When rubidium vanadium fluoride (Rb2VF6) (space group #139) is calculated with PBE, the maximum atomic magnetic moment μ_max is 0.75 Bohr magnetons, the spontaneous magnetization is 0.07 T and the energy advantage of parallel spin alignment over the best alternative arrangement is 0.0 meV per magnetic atom.

We ran r2SCAN on the V-Co-Ni compound VCoNi (space group #44) (spin-unpolarized) and found that its compression modulus is 237 GPa.